First-principles data

| formula | case | functional | remark | result |
|---|---|---|---|---|
| β-Ga2O3 (C2/m) with Se on 4.17% of the Ga sites (1.6×10²¹ cm⁻³) | periodic array of neutral dopants, site beside 4 O, at the undoped r2SCAN lattice, site symmetry m, no spin-orbit coupling | r2SCAN | not checked against measurements; another form is close in energy, and other methods may prefer it | theoretical mean energy of the lowest majority-spin impurity band in the gap (above the valence band edge) 0.58 eV; theoretical bottom of the lowest majority-spin impurity band in the gap (above the valence band edge) 0.25 eV; theoretical top of the lowest majority-spin impurity band in the gap (above the valence band edge) 0.68 eV; filling of the lowest majority-spin impurity band in the gap 100 %; share on Se of the lowest majority-spin impurity band in the gap 15 %; share on Se's neighbors of the lowest majority-spin impurity band in the gap 64 % |
| c-BN:Si (F-43m) with Si_N on 3.12% of N sites, 2.7×10²¹ cm⁻³ | periodic doping, neutral charge state, lattice vectors held at pristine r2SCAN values, 3m symmetry at the dopant, SOC off | TASK on r2SCAN geometries | not checked against measurements; another form is close in energy, and other methods may prefer it | theoretical mean energy of the lowest majority-spin impurity band in the gap (above the valence band edge) 1.57 eV; theoretical bottom of the lowest majority-spin impurity band in the gap (above the valence band edge) 1.31 eV; theoretical top of the lowest majority-spin impurity band in the gap (above the valence band edge) 1.97 eV; filling of the lowest majority-spin impurity band in the gap 100 %; share on Si of the lowest majority-spin impurity band in the gap 25 %; share on Si's neighbors of the lowest majority-spin impurity band in the gap 31 % |